MS2 run on Bi2Te2Se (R-3m), sheet, 2 layers finished: ionisation energy = 5.16 eV